First-principles data

Calculations on NiRuSi4 (R-3m) with r²SCAN+rVV10 yield a N(E) within ~0.2 eV of E_F of 0.326 states/eV per atom. With LDA, we obtain for N2RuW (P63/mmc) a N(E) within ~0.2 eV of E_F of 0.733 states/eV per atom. With PBE, we obtain for RuCo5Ni (Cm) (+2.4% uniaxial strain along [010]) a N(E) within ~0.2 eV of E_F of 1.429 states/eV per atom, a spin polarization P close to the Fermi level of -41.14 %, a max. atomic spin moment m_s of 1.812 μB, a strain energy of 4.847 meV/atom and a uniaxial stress (+ tensile, − compressive) of 5.453 GPa. Calculations on Be3Bi2PTl (P-6m2) with PBEsol yield a N(E) within ~0.2 eV of E_F of 0.360 states/eV per atom. With r2SCAN, we obtain for Ge (Ia-3) a N(E) within ~0.2 eV of E_F of 0.111 states/eV per atom and a ΔE relative to P63/mmc of 154.7 meV/atom. Calculations on Cd7Ge (P4/mmm) with SCAN yield a N(E) within ~0.2 eV of E_F of 0.382 states/eV per atom. With optB88-vdW, we obtain for PdPtSi (P63/mmc) (constrained to the PtNiSi lattice) (remark: doubtful: it relaxed to a cell whose proportions differ from the given one's by over 8%) a N(E) within ~0.2 eV of E_F of 0.355 states/eV per atom. With PBE, we obtain for Pt2Cu3 (R-3m) (+2% biaxial strain in the (11-20) plane) a N(E) within ~0.2 eV of E_F of 0.497 states/eV per atom and a strain energy of 9.109 meV/atom. Calculations on C3NTi4 (R-3m) with PBE yield a N(E) within ~0.2 eV of E_F of 0.205 states/eV per atom. With r2SCAN, we obtain for cubic perovskite BaFeO3 (+1% biaxial strain in (001), no Poisson relaxation) a N(E) within ~0.2 eV of E_F of 0.135 states/eV per atom, a spin polarization P close to the Fermi level of 58.68 % and a max. atomic spin moment m_s of 3.428 μB. Calculations on CuOPtSe (R3m) (ε_biax = -1.5% in the (10-10) plane) with PBEsol yield a N(E) within ~0.2 eV of E_F of 0.606 states/eV per atom, a strain energy of 2.869 meV/atom and an average in-plane stress (tensile positive) of -2.228 GPa. With PBE, we obtain for GeSnZr2 (P3m1) a N(E) within ~0.2 eV of E_F of 0.746 states/eV per atom. Calculations on O4TiV (Cmmm) with r2SCAN yield a N(E) within ~0.2 eV of E_F of 0.440 states/eV per atom, a spin polarization P close to the Fermi level of 100 % and a max. atomic spin moment m_s of 0.845 μB. With SCAN, we obtain for Al2NiTa (I-4m2) (-4.5% axial strain in the [001] direction) a N(E) within ~0.2 eV of E_F of 0.727 states/eV per atom and a Fermi-surface average of v_F of 3.237 10⁵ m/s. With r2SCAN, we obtain for hcp Ru (at p = 4 GPa) a N(E) within ~0.2 eV of E_F of 0.748 states/eV per atom and a Fermi-surface average of v_F of 6.952 10⁵ m/s. Calculations on CN4Ta4W (P3m1) with LDA yield a N(E) within ~0.2 eV of E_F of 0.208 states/eV per atom.